Computed values

formula & system & theory & remark & result \\
\hline
Mo_2/CH$_{3}$–Si(111) (one CH$_{3}$ on each top-layer Si atom) & - & r2SCAN+rVV10 & this method missed its lab check; reactions weren't searched for, so a lower one may exist & ΔE (surface-bond-breaking vs lowest-energy intact configuration) -2.22 eV \\
InGaZnO$_{4}$ (amorphous) & In atom (with a share of the trapped electrons; neighbours O at 2.16, 2.18 and 2.32 Å; H at 2.12 Å; nearest metal Zn at 2.63 Å; 1.94 Å from the defect) at an O vacancy holding one H (charge -1; as H on metal; the missing O was bonded to 2 In and 1 Zn; nearest metals In at 1.9 Å, Zn at 2.2 Å, In at 2.2 Å, Ga at 3.3 Å and Ga at 3.6 Å) & r2SCAN & a learned potential made the glass; it may ionize in a larger cell; metals trap two of the electrons, and in HSE06 such forms are almost never as stable as charge +1; includes a lasting rearrangement of the glass & gain ΔN$_{s}$ in sphere-integrated s-state occupation, referenced to the same atom in the defect-free system 0.23 \\
Al-doped ZnO (P63mc, 2.08% of Zn sites substituted, 8.8×10²⁰ cm⁻³) & neutral dopants on a regular lattice, r2SCAN cell of the dopant-free crystal, SOC off & TASK on r2SCAN geometries & not checked against measurements & ΔE$_{V}$ on doping (host-core aligned) -0.033 eV; spectral weight P$_{Km}$(k) of the valence band edge state 92 %; projection of the VBM state onto Al 0.0 %; energy shift of the bottom of the conduction band on doping, with the cores of the host atoms lined up -0.059 eV; unfolded weight at the conduction band edge E$_{c}$ 100 %; Al-projected weight of the conduction-band edge 0.6 % \\
gas-phase dissociative electron attachment e⁻ + InMeF2 → InF2 + CH3⁻ & - & PBE0-D3(BJ)//ωB97X-D3(BJ) & not checked against measurements & thermodynamic threshold (T = 0 K) 2.69 eV \\
a-SiO$_{2}$ surface, F surface density 4.1 nm⁻² & reaction Si* + F* + H2(g) → SiH* + HF(g) at a top Si atom (originally bonded to 3 O and 1 F), surface area of 1.45 nm² per cell & HSE06-D3(BJ)//r2SCAN+rVV10 & not checked against measurements; one patch of a glass that a learned potential made & ligand uptake energy (negative = exothermic) 1.27 eV \\
elementary step BH$_{3}$* + Cl* ⟶ BH$_{2}$* + HCl* on Cl-precovered Mo(110) at 8.9 Cl per nm² & in-plane cell area 1.12 nm² & rev-vdW-DF2 & not checked against measurements; the layer rearranges into a higher form than its reference, and a lower one may exist & reaction energy E$_{rxn}$, non-interacting separate adsorbates 0.41 eV \\
zinc-blende Si$_{0.5}$Ge$_{0.5}$ & silicon-site copper, an ordered alloy, charge 0, spin 1/2, about Cs symmetry, nucleus: Si with 4 Ge at 2.39 to 2.41 Å, 6.04 Å from the atom with the most spin, mean of 2 alike & PBEsol on HSE06 geometries & not the lowest state that a search found; not HSE06's ground state; probably depends on the cell's size; a mean over unlike nuclei or directions; sensitive to the k-mesh & Voronoi spin population of the atom 0.021 electrons \\
ClF$_{3}$ adsorbate on hexagonal La$_{2}$O$_{3}$(0001) bearing 10.0 OH per nm² from hydroxylation & coverage 0.83 per nm², reacted: split into F2Cl (on La) and F (on La), 1 Cl-F bond opened & HSE06-D3//r2SCAN+rVV10 & not checked against measurements; one of several forms of this termination; the surface is metastable, as it has a lower form; other products may be lower & ΔE$_{ads}$, reactive, from the gas phase (exothermic < 0) -4.93 eV \\
(0001)-oriented wurtzite AlN between shorted (110)-oriented silver electrodes & monodomain ferroelectric 8 cation layers thick, fcc Ag constrained to its in-plane lattice, abrupt interfaces & RPBE on r2SCAN+rVV10 geometries & the same calculation in HSE06 missed its lab check; the electrode is strained by up to 7.0%; an electrode reconstructed & electron Schottky barrier height with polarization pointing away from the interface 3.48 eV; electron barrier height for polarization directed toward the interface 2.17 eV; p-type Schottky barrier with polarisation pointing away from the interface 0.82 eV; Schottky barrier for holes Φ$_{Bp}$ (P toward the contact) 2.13 eV \\
Al/NiSi(010), MnP-type substrate, one adsorbed Al atom per cell & surface unit cell of area 114 Å² & r2SCAN & - & mean Ni–Al bond distance across the interface between added atoms and substrate 2.64 angstrom; mean Si–Al bond distance across the interface between added atoms and substrate 2.56 angstrom \\
decomposition of the NiO adsorbate to Ni and O adatoms on nickel (111) & - & RPBE//rev-vdW-DF2 & the saddle has no imaginary mode on a rigid slab & activation barrier relative to the adsorbed reactant 0.07 eV \\
monoclinic (P21/c) ZrO2 with uncompensated vacancies on 1.56% of the O sites & clamped to the polar phase's (001) plane at -2% biaxial strain, in its own lowest orientation, Zr32O63 cell & r2SCAN+rVV10 & - & ECN of Zr 6.5; mean bond length of zirconium atoms 2.122 angstrom; ECN of O 3.4; mean bond length of oxygen atoms 2.122 angstrom \\